Computed values

PBEsol run on zircon-type BNbO4(110) surface, 4.4 Å thick layer finished: electron affinity χ = 5.33 eV
PW91 run on zinc-blende cadmium sulfide(110) surface [No. 216], 4.2 Å thick layer finished: electron affinity χ = 3.95 eV [observed: CdS (P63mc): electron affinity = 4.5 eV (approximate value)]
PBE run on rutile hafnium oxide(100) surface, 12.1 Å thick layer finished: electron affinity χ = 3.69 eV [observed: HfO2 (phase not stated): electron affinity = 2.5 eV]
revPBE run on GaInSSe [No. 160], free-standing 2D crystal, thickness of 2 layers finished: electron affinity χ = 4.50 eV
LDA run on BrPPt [No. 156], free-standing 2D crystal, layer number N = 1 (remark: doubtful) finished: electron affinity χ = 4.65 eV
r²SCAN run on P4Sr3(010) surface [No. 43], 8.6 Å thick layer finished: electron affinity χ = 1.98 eV
PBE run on chalcopyrite InGaP2 [I-42d], (110) surface, 8.0 Å film finished: electron affinity χ = 3.98 eV
PBE+D3(BJ) run on SSe3W2 [No. 10], free-standing 2D crystal, layer number N = 1 (remark: doubtful) finished: electron affinity χ = 3.68 eV
PBE+D4 run on CuNaSe(100) surface [No. 129], 4.0 Å thick layer finished: electron affinity χ = 2.71 eV
PBEsol run on CaF6Sr2(11-20) surface [No. 164], 7.9 Å thick layer finished: electron affinity χ = 0.66 eV
r²SCAN run on SnBiSbTe4, sheet (remark: doubtful) finished: electron affinity χ = 4.26 eV
LDA run on half-Heusler BiLuPt(110) surface [No. 216], 9.2 Å thick layer finished: electron affinity χ = 3.94 eV
r²SCAN run on CsI3 [Pnma], (001) surface, 10.5 Å film finished: electron affinity χ = 4.00 eV
r²SCAN run on GeBiSbTe4 [Pm], sheet, 2 layers (remark: doubtful) finished: electron affinity χ = 5.26 eV
PBE+D3(BJ) run on S7SeW4 [No. 160], free-standing 2D crystal, layer number N = 1 (remark: doubtful) finished: electron affinity χ = 3.83 eV
PBE run on sphalerite zinc telluride(110) surface, 13.1 Å thick layer finished: electron affinity χ = 3.62 eV [observed: ZnTe (F-43m): electron affinity = 3.5 eV (approximate value)]
PBEsol run on InO3Sc(100) surface [No. 12], 5.7 Å thick layer finished: electron affinity χ = 4.20 eV
HSE06@PBE run on chalcopyrite AgInS2 [I-42d], (110) surface, 6.3 Å film finished: electron affinity χ = 4.19 eV
PBE run on N2ScY, (110)-cut slab, around 10 Å thick, {100} surface in the parent cubic setting, substitutional Al on the outermost Y sites finished: electron affinity χ = 4.15 eV
r²SCAN run on Ge3Sn(11-20) surface [No. 160], 10.6 Å slab, dangling bonds saturated with H finished: electron affinity χ = 3.92 eV
TPSS run on GaInSe2, free-standing 2D crystal finished: electron affinity χ = 4.29 eV
PBEsol run on Cd4HgTe5(100) surface [No. 44], 6.9 Å thick layer finished: electron affinity χ = 3.85 eV
PBEsol run on SeTeW, free-standing 2D crystal (remark: doubtful) finished: electron affinity χ = 3.86 eV
PBEsol run on Ge3Si(11-20) surface [No. 156], 4.0 Å slab, dangling bonds saturated with H finished: electron affinity χ = 2.65 eV
HSE06@PBE run on Ge2SSe [No. 26], free-standing 2D crystal, thickness of 2 layers (remark: doubtful) finished: electron affinity χ = 3.19 eV
PBEsol+D3(BJ) run on Al2GaInSe3Te, free-standing 2D crystal (remark: doubtful) finished: electron affinity χ = 3.95 eV
PBE+D3(BJ) run on beta-lead(II) oxide [No. 57], free-standing 2D crystal, thickness of 2 layers finished: electron affinity χ = 2.34 eV
PBEsol run on PbSnTe2(110) surface [No. 123], 9.6 Å thick layer finished: electron affinity χ = 3.87 eV
PBE run on LaNbO4 [I41/a], (001) surface, 11.7 Å film finished: electron affinity χ = 2.99 eV
rev-vdW-DF2 run on SSeSn2 [No. 26], free-standing 2D crystal, layer number N = 1 finished: electron affinity χ = 3.43 eV
optB88-vdW run on MgO2Zn(010) surface [No. 26], 11.2 Å thick layer finished: electron affinity χ = 3.18 eV
PBE run on O4SiW(110) surface [No. 109], 4.3 Å thick layer finished: electron affinity χ = 5.14 eV